orthorhombic KLiHfS₃ (#63)
functional: HSE06
calculated band gap: 2.50 eV

tetragonal HoAsS₄ (#142)
functional: r2SCAN+rVV10
remark: 4f levels left out
calculated band gap: 1.96 eV

tetragonal ScZr₂Ga₂ (#127)
functional: PBEsol
calculated band gap: 0.00 eV

Rb2PbGeBr6 (P21)
functional: HSE06
calculated band gap: 3.21 eV

monoclinic Sc(CN₂)F (#12)
functional: HSE06
calculated band gap: 4.92 eV

triclinic KP₈ (#1)
functional: r2SCAN+rVV10
calculated band gap: 1.69 eV

trigonal Sc₂TiTc₃ (#164)
functional: PBEsol
calculated band gap: 0.00 eV

rhombohedral Li₇Mg₄N₅ (#166)
functional: HSE06
calculated band gap: 0.78 eV

tetragonal Ba₂SrSi (#129)
functional: r2SCAN
calculated band gap: 0.00 eV

monoclinic NaBr₂(ClO₂) (#5)
functional: r2SCAN
calculated band gap: 1.68 eV

orthorhombic Rb₂ZrS₄ (#61)
functional: r2SCAN+rVV10
calculated band gap: 2.25 eV

orthorhombic La₂ThGa (#63)
functional: r2SCAN
calculated band gap: 0.00 eV

triclinic K₂Li₃TlO₄ (#2)
functional: HSE06
calculated band gap: 3.13 eV

CsK2Ag3As2 (R-3m)
functional: HSE06
calculated band gap: 1.55 eV

Na2WS4 (I-42m)
functional: r2SCAN
calculated band gap: 1.68 eV

rhombohedral CaZrO₃ (calcium zirconium oxide) (#161)
functional: PBEsol
calculated band gap: 4.43 eV

tetragonal Ga₂TeS₂ (#109)
functional: r2SCAN+rVV10
calculated band gap: 2.44 eV

adamite (Zn₂(AsO₄)(OH))
functional: r2SCAN+rVV10
calculated band gap: 2.73 eV

BaZrO3 (Imma)
functional: an optimally tuned hybrid with spin-orbit coupling
calculated band gap: 5.24 eV
measured: BaZrO3 (cubic perovskite, Pm-3m): band gap 5.3 eV

monoclinic Na₂LiAlF₆ (#14)
functional: PBE0
calculated band gap: 10.55 eV

monoclinic Ba₂LaTaO₆ (#12)
functional: DD-r2SCANH with spin-orbit coupling
calculated band gap: 6.02 eV

monoclinic TlNbOBr₄ (#5)
functional: HSE06
calculated band gap: 1.72 eV

monoclinic CsBr₄Cl (#11)
functional: HSE06
calculated band gap: 3.17 eV

CaGeTe2 (Fd-3m)
functional: HSE06
calculated band gap: 2.29 eV